Calculated properties

r2SCAN+rVV10 shifted to the HSE06 gap gives Na$_{2}$LiPuCl$_{6}$ (R3) a long-wavelength refractive index of 1.64, an electronic contribution to the dielectric constant of 2.69, an index of refraction at 589 nm of 1.66, a static electronic birefringence of 0.009, a birefringence value (Δn) at λ = 589 nm of 0.010 and a ν$_{d}$ of 53. r2SCAN+U shifted to the HSE06 gap gives PbFe2(P2O7)2 (P-1) a long-wavelength refractive index of 1.81, an electronic contribution to the dielectric constant of 3.28, an index of refraction at 589 nm of 1.85, a static electronic birefringence of 0.046, a birefringence value (Δn) at λ = 589 nm of 0.056 and a ν$_{d}$ of 24.